CrHfTe4 (space group P2/m) was studied in r²SCAN+rVV10, where its compression modulus equals 33 GPa.
Cu2CdO4 (space group I41/amd) was studied in r²SCAN shifted to the HSE06 gap, where its long-wavelength refractive index equals 2.36, its high-frequency relative permittivity equals 5.55, its n at 589 nm equals 2.56, its birefringence in the long-wavelength limit equals 0.654, its birefringence (λ = 589 nm) equals 0.780 and its direct absorption onset at α = 1 μm⁻¹ equals 2.76 eV.